{"compound": "ordered Sn0.5Ge0.5O2", "space_group": "P-3m1", "method": "MACE-MPA-0 (machine-learned potential)", "remark": "doubtful: it includes the strain energy of another functional's geometry", "formation energy [eV/atom]": -1.6}
{"compound": "Ca2TiSnO6", "space_group": "R3m", "method": "DFT-PBE", "formation energy [eV/atom]": -2.6}
{"compound": "IrNi2Cu2", "space_group": "I4/mmm", "method": "DFT-PBEsol", "formation energy [eV/atom]": 0.1}
{"compound": "LuGaAl2O6", "space_group": "R3", "method": "RPBE", "remark": "doubtful: it includes the strain energy of another functional's geometry", "formation energy [eV/atom]": -2.6}
{"compound": "GeZnO2", "space_group": "P-4m2", "method": "DFT (LDA)", "remark": "doubtful: it includes the strain energy of another functional's geometry", "formation energy [eV/atom]": -1.2}
{"compound": "ordered GaSe0.25S0.75", "space_group": "Pm", "method": "DFT-PBEsol", "formation energy [eV/atom]": -0.6}
{"compound": "Hg2AsI", "space_group": "P3m1", "method": "DFT-PBE", "formation energy [eV/atom]": -0.1}
{"compound": "ZrSiC2", "space_group": "R3m", "method": "TPSS", "remark": "doubtful: it includes the strain energy of another functional's geometry", "formation energy [eV/atom]": -0.1}
{"compound": "Sn2W2S7Se", "space_group": "P3m1", "method": "PBE+D3(BJ)", "formation energy [eV/atom]": -0.5}
{"compound": "ScCu2AlO4", "space_group": "P-3m1", "method": "WC", "formation energy [eV/atom]": -2.3}
{"compound": "CaRuO3", "space_group": "I4/mcm", "method": "DFT-PBEsol", "remark": "doubtful", "formation energy [eV/atom]": -1.9}
{"compound": "Al3Ga2As3Sb2", "space_group": "R3m", "method": "SevenNet-l3i5 (machine-learned potential)", "formation energy [eV/atom]": -0.3}
{"compound": "Au2CuInSn", "space_group": "P3m1", "method": "PET-OMAD-S (machine-learned potential)", "formation energy [eV/atom]": -0.1}
{"compound": "La2TiGaS6", "space_group": "Fm-3m", "method": "DFT-PBE", "formation energy [eV/atom]": -1.3}
{"compound": "In6PAs5", "space_group": "P3m1", "method": "DFT-PBE", "formation energy [eV/atom]": -0.2}
{"compound": "double perovskite Gd2ZnIrO6", "method": "PBE+U", "formation energy [eV/atom]": -2.6}